Calculated properties

Na3LaNd2S6 (C2/m); r²SCAN+rVV10; La 5d PDOS per atom integrated over occupied states 1.8; La 4f PDOS per atom integrated over occupied states 0.2; La 4f-band center vs. VBM (occupied states) -0.79 eV; Nd 5d PDOS per atom integrated over occupied states 1.8; S 3p PDOS per atom integrated over occupied states 4.9; S 3p-band center vs. VBM (occupied states) -1.26 eV
SrCu2Ga (R-3m); r2SCAN; Cu 3d PDOS per atom integrated over occupied states 9.8; normalized first moment of the occupied Cu 3d projected density of states about E_F -3.23 eV; Ga 4s PDOS per atom integrated over occupied states 1.4; normalized first moment of the occupied Ga 4s projected density of states about E_F -6.75 eV; Ga 4p PDOS per atom integrated over occupied states 3.2; normalized first moment of the occupied Ga 4p projected density of states about E_F -2.50 eV
RbHg2InI4 (P1); r²SCAN+rVV10; In 5p PDOS per atom integrated over occupied states 1.7; I 5p PDOS per atom integrated over occupied states 5.3; I 5p-band center vs. VBM (occupied states) -1.81 eV
Sr2RhZn (Amm2); r2SCAN; Rh 4d PDOS per atom integrated over occupied states 9.0; normalized first moment of the occupied Rh 4d projected density of states about E_F -1.68 eV; Zn 3d PDOS per atom integrated over occupied states 10; normalized first moment of the occupied Zn 3d projected density of states about E_F -7.26 eV
SrPd3P (P4/nmm); r2SCAN; Pd 4d PDOS per atom integrated over occupied states 9.4; normalized first moment of the occupied Pd 4d projected density of states about E_F -2.95 eV; P 3p PDOS per atom integrated over occupied states 3.8; normalized first moment of the occupied P 3p projected density of states about E_F -4.09 eV
CrFe2Ni6 (Fmmm); r2SCAN; Cr 3d PDOS per atom integrated over occupied states 5.1; normalized first moment of the occupied Cr 3d projected density of states about E_F -2.80 eV; Fe 3d PDOS per atom integrated over occupied states 6.6; normalized first moment of the occupied Fe 3d projected density of states about E_F -3.40 eV; Ni 3d PDOS per atom integrated over occupied states 8.8; normalized first moment of the occupied Ni 3d projected density of states about E_F -2.25 eV
Y4PdAg2Al (R-3m); r2SCAN; Y 4d PDOS per atom integrated over occupied states 2.1; normalized first moment of the occupied Y 4d projected density of states about E_F -2.05 eV; Pd 4d PDOS per atom integrated over occupied states 9.3; normalized first moment of the occupied Pd 4d projected density of states about E_F -3.38 eV; Ag 4d PDOS per atom integrated over occupied states 9.7; normalized first moment of the occupied Ag 4d projected density of states about E_F -5.33 eV
Ba2Ag3AlSn4 (P-4m2); r2SCAN; Ba 5p PDOS per atom integrated over occupied states 6.0; normalized first moment of the occupied Ba 5p projected density of states about E_F -13.76 eV; Ag 4d PDOS per atom integrated over occupied states 9.8; normalized first moment of the occupied Ag 4d projected density of states about E_F -5.05 eV; Al 3p PDOS per atom integrated over occupied states 2.2; normalized first moment of the occupied Al 3p projected density of states about E_F -3.58 eV
CaLa4Sn15 (P4/mmm); r2SCAN; Sn 5p PDOS per atom integrated over occupied states 2.5; normalized first moment of the occupied Sn 5p projected density of states about E_F -2.80 eV
Ni2PdPtGe2 (P4mm); r2SCAN; Ge 4s PDOS per atom integrated over occupied states 1.4; normalized first moment of the occupied Ge 4s projected density of states about E_F -10.15 eV; Ge 4p PDOS per atom integrated over occupied states 2.9; normalized first moment of the occupied Ge 4p projected density of states about E_F -4.95 eV
C7H6N2O8 (C2); r²SCAN+rVV10; C 2p PDOS per atom integrated over occupied states 2.4; C 2p-band center vs. VBM (occupied states) -5.19 eV; H 1s PDOS per atom integrated over occupied states 0.5; H 1s-band center vs. VBM (occupied states) -6.86 eV; O 2p PDOS per atom integrated over occupied states 4.5; O 2p-band center vs. VBM (occupied states) -3.78 eV
Sr4BiSbO (I4mm); r²SCAN+rVV10; Bi 6s PDOS per atom integrated over occupied states 1.8; Bi 6s-band center vs. VBM (occupied states) -9.71 eV; Bi 6p PDOS per atom integrated over occupied states 4.9; Bi 6p-band center vs. VBM (occupied states) -1.15 eV; Sb 5s PDOS per atom integrated over occupied states 1.8; Sb 5s-band center vs. VBM (occupied states) -8.10 eV
Ca3Pd2Sn4 (C2/m); r2SCAN; Pd 4d PDOS per atom integrated over occupied states 9.4; normalized first moment of the occupied Pd 4d projected density of states about E_F -3.22 eV; Sn 5s PDOS per atom integrated over occupied states 1.6; normalized first moment of the occupied Sn 5s projected density of states about E_F -7.39 eV; Sn 5p PDOS per atom integrated over occupied states 3.2; normalized first moment of the occupied Sn 5p projected density of states about E_F -2.44 eV
Pb2AuI7 (P-1); r²SCAN+rVV10; Pb 6s PDOS per atom integrated over occupied states 2.0; Pb 6s-band center vs. VBM (occupied states) -7.05 eV; Pb 6p PDOS per atom integrated over occupied states 1.6; Au 5d PDOS per atom integrated over occupied states 9.4; Au 5d-band center vs. VBM (occupied states) -4.03 eV; I 5p PDOS per atom integrated over occupied states 5.2
Ba2PtBi6 (P-3m1); r²SCAN+rVV10; Ba 5p PDOS per atom integrated over occupied states 6.0; normalized first moment of the occupied Ba 5p projected density of states about E_F -14.15 eV; Pt 5d PDOS per atom integrated over occupied states 9.0; normalized first moment of the occupied Pt 5d projected density of states about E_F -3.58 eV; Bi 6s PDOS per atom integrated over occupied states 1.9; normalized first moment of the occupied Bi 6s projected density of states about E_F -10.96 eV
Ba2PdGa2 (C2/m); r2SCAN; Ga 4p PDOS per atom integrated over occupied states 2.5; normalized first moment of the occupied Ga 4p projected density of states about E_F -1.67 eV
C2H14CuF8N2O4V2 (P-1); r²SCAN+U+rVV10; N 2p PDOS per atom integrated over occupied states 3.9; N 2p-band center vs. VBM (occupied states) -8.24 eV; H 1s PDOS per atom integrated over occupied states 0.5; H 1s-band center vs. VBM (occupied states) -7.50 eV; Cu 3d PDOS per atom integrated over occupied states 9.2; Cu 3d-band center vs. VBM (occupied states) -2.49 eV
Sc4CuAl (Cm); r2SCAN; Sc 3d PDOS per atom integrated over occupied states 1.8; normalized first moment of the occupied Sc 3d projected density of states about E_F -1.20 eV; Cu 3d PDOS per atom integrated over occupied states 9.6; normalized first moment of the occupied Cu 3d projected density of states about E_F -3.48 eV; Al 3p PDOS per atom integrated over occupied states 2.8; normalized first moment of the occupied Al 3p projected density of states about E_F -2.04 eV
Ca3V2Si3O12 (P-1); r²SCAN+U; V 3d PDOS per atom integrated over occupied states 3.1; V 3d-band center vs. VBM (occupied states) -2.44 eV; Si 3p PDOS per atom integrated over occupied states 0.9; Si 3p-band center vs. VBM (occupied states) -6.04 eV; O 2p PDOS per atom integrated over occupied states 5.2; O 2p-band center vs. VBM (occupied states) -4.38 eV
Tl4UTe5 (I4/m); r²SCAN+rVV10; Te 5s PDOS per atom integrated over occupied states 1.7; normalized first moment of the occupied Te 5s projected density of states about E_F -10.80 eV; Te 5p PDOS per atom integrated over occupied states 4.2; normalized first moment of the occupied Te 5p projected density of states about E_F -2.16 eV
FrLiMnS2 (I-4m2); r²SCAN+rVV10; Mn 3d PDOS per atom integrated over occupied states 5.4; Mn 3d-band center vs. VBM (occupied states) -2.34 eV; S 3p PDOS per atom integrated over occupied states 5.2; S 3p-band center vs. VBM (occupied states) -2.33 eV
LiIrTeO6 (P-31c); r2SCAN; Ir 5d PDOS per atom integrated over occupied states 6.3; normalized first moment of the occupied Ir 5d projected density of states about E_F -4.43 eV; Te 5s PDOS per atom integrated over occupied states 0.8; normalized first moment of the occupied Te 5s projected density of states about E_F -10.35 eV; Te 5p PDOS per atom integrated over occupied states 1.3; normalized first moment of the occupied Te 5p projected density of states about E_F -6.64 eV
BaPt2Ge2 (I4/mmm); r2SCAN; Ba 5p PDOS per atom integrated over occupied states 6.0; normalized first moment of the occupied Ba 5p projected density of states about E_F -13.16 eV; Pt 5d PDOS per atom integrated over occupied states 9.0; normalized first moment of the occupied Pt 5d projected density of states about E_F -3.45 eV; Ge 4s PDOS per atom integrated over occupied states 1.6; normalized first moment of the occupied Ge 4s projected density of states about E_F -8.62 eV
K3AgMn2Br8 (P-3m1); r²SCAN+U+rVV10; K 3p PDOS per atom integrated over occupied states 6.0; K 3p-band center vs. VBM (occupied states) -13.22 eV; Ag 4d PDOS per atom integrated over occupied states 9.9; Ag 4d-band center vs. VBM (occupied states) -2.35 eV; Mn 3d PDOS per atom integrated over occupied states 5.2; Mn 3d-band center vs. VBM (occupied states) -3.37 eV